Calculated properties

NbPd5Al (P4/mmm), neutral Pd-on-Al antisite, 28-atom cell, from the pure elements; HSE06 (remark: doubtful: it includes the strain energy of another functional's geometry); ΔEf 2.50 eV
ordered In₀.₅Al₀.₅Sb (Cm); r2SCAN+D3(BJ) (remark: doubtful: it includes the strain energy of another functional's geometry); formation enthalpy 0.04 eV/atom
Ti₄Cu₉Ag₃ (Pm3̄m); PBEsol; cell volume per atom 13.4 Å³ per atom
LaYO₄ (Cm), (010) face, 5.9 Å film; EV93; EA 1.37 eV
Mg6VFeO8 (P4/mmm), neutral Mg vacancy (site 1 of 3), 32-atom cell; r2SCAN (remark: doubtful: the cells may differ in a second way, such as a distortion that only some of them made, so their differences needn't come from the stated change); density of states within about 0.4 eV of the Fermi energy 0.256 states/eV per atom; spin polarization near the Fermi level 30.18 %; total spin moment per cell 13.2 Bohr magnetons; highest spin magnetic moment among all atomic sites 3.655 Bohr magnetons
CaWO₄ (calcium tungsten oxide) (C2/c), neutral vacant oxygen site (Va(O)), 24-atom cell; GW (G0W0 from r2SCAN) (remark: doubtful); theoretical width of the largest electronic gap close to EF 3.485 eV
CdZn₂S₃ (R3m), neutral vacant sulfur site (Va(S)) (next to 1 Cd and 3 Zn), 24-atom cell; M06; theoretical width of the largest electronic gap close to EF 2.603 eV; theoretical electronic gap between occupied and empty levels 2.603 eV
Si₈C₇Ge (F4̄3m), phosphorus substituting for carbon (P(C)) (site 2 of 2), 1 in 28; rVV10; theoretical electronic gap between occupied and empty levels 0.000 eV